With RPBE on r2SCAN geometries, we obtain for vacancy-mediated osmium diffusion in Au in #225 (substitutional on the Au site, paired with V_Au) (remark: the same calculation in r2SCAN missed its lab check on differences between solutes; a moment differs between the k-meshes) an activation energy for diffusion including vacancy formation, thermal equilibrium vacancies of 1.69 eV and an activation energy for diffusion with a frozen-in vacancy concentration of 1.40 eV.
With optB86b-vdW on r2SCAN geometries, we obtain for Fe migration by the vacancy mechanism in TaC in Fm-3m (on Ta's site, paired with a vacancy of Ta, rich limits set by the pure elements or spontaneous vacancies, ignoring other compounds) (remark: the same calculation in r2SCAN missed its lab check; diffusion in real samples may be far faster) an activation energy for diffusion including vacancy formation in the tantalum-rich limit of 7.44 eV and an activation energy for diffusion including vacancy formation in the carbon-rich limit of 6.84 eV.
With optB86b-vdW on r2SCAN geometries, we obtain for vacancy-mediated rhenium diffusion in TiAl3 in #139 (starting pair Re_Al–V_Al, lowest pair with Re at Ti's site, elemental or spontaneous-vacancy rich limits, no competing compounds) (remark: the same calculation in r2SCAN missed its lab check; diffusion in real samples may be far faster) an activation energy for diffusion including vacancy formation in the titanium-rich limit of 2.63 eV and an activation energy for diffusion including vacancy formation in the aluminum-rich limit of 3.17 eV.
With RPBE on r2SCAN geometries, we obtain for vacancy-mediated zirconium diffusion in Mo2C in #60 (replacing molybdenum, paired with a molybdenum vacancy, axes a < c < b, rich limits from the pure elements or spontaneous vacancy formation, competing compounds not considered) (remark: the same calculation in r2SCAN missed its lab check; diffusion in real samples may be far faster) an activation energy for diffusion including vacancy formation in the molybdenum-rich limit of 5.00 eV and an activation energy for diffusion including vacancy formation in the carbon-rich limit of 4.73 eV.
Calculations on vacancy-mediated tantalum diffusion in TiSi in #62 (substituting for Ti, with an Ti vacancy partner, cell setting b < c < a, rich conditions bounded by the elemental phases or by spontaneous vacancy formation, other compounds neglected) with DFT (r2SCAN) (remark: this method missed its lab check; diffusion in real samples may be far faster) yield an activation energy for diffusion including vacancy formation in the titanium-rich limit of 7.39 eV and an activation energy for diffusion including vacancy formation in the silicon-rich limit of 5.78 eV.
Calculations on vacancy-mediated iridium diffusion in RuAl in #221 (substitutional on the Al site, paired with an Al vacancy, chemical potentials limited by the elemental phases or spontaneous vacancy formation, competing compounds neglected) with PBEsol on r2SCAN geometries (remark: the same calculation in r2SCAN missed its lab check; an upper bound; the vacancy wasn't relaxed in its final electronic state; diffusion in real samples may be far faster) yield an activation energy for diffusion including vacancy formation in the ruthenium-rich limit of 5.58 eV and an activation energy for diffusion including vacancy formation in the aluminum-rich limit of 6.83 eV.
Calculations on Ir migration by the vacancy mechanism in Ti2CN in I41/amd (an ordered alloy, on Ti's site, paired with a vacancy of Ti) with PBEsol on r2SCAN geometries (remark: the same calculation in r2SCAN missed its lab check; diffusion in real samples may be far faster) yield an activation energy of diffusion with equilibrium vacancies, referenced to bulk Ti of 9.92 eV.
With DFT (r2SCAN), we obtain for vacancy-mediated chromium diffusion in TiSi2 in #63 (replacing titanium, paired with a titanium vacancy, axes a < c < b, rich limits from the pure elements or spontaneous vacancy formation, competing compounds not considered) (remark: this method missed its lab check; an upper bound; diffusion in real samples may be far faster) an activation energy for diffusion including vacancy formation in the titanium-rich limit of 7.46 eV and an activation energy for diffusion including vacancy formation in the silicon-rich limit of 6.05 eV.